Task: estimate the LAK result for a two-dimensional crystal of Ge2 S1 Se1 [P2_1/m] (number of layers: 1) (remark: doubtful: it includes the strain energy of another functional's geometry).
Answer: formation energy -0.13 eV atom⁻¹

Q: What does PBE give for the (11-20) surface of Sn3Si [P3m1] (6.6 Å film, hydrogen-capped)?
A: The E_surf with the bulk solid and H2 molecules as reference states is 0.337 J m⁻².

Task: estimate the PBEsol result for Se3 Sr4 Te1 [Pm-3m].
Answer: bulk elastic modulus 42 GPa

Task: estimate the PBE result for orthorhombic CaF2.
Answer: calculated minimum vertical band gap 7.873 eV
When CaF2 (fluorite, Fm-3m) is measured, the smallest direct gap is 11.7 eV (single crystal, Γ15-Γ1 interband transition, above exciton peak, reflection spectra).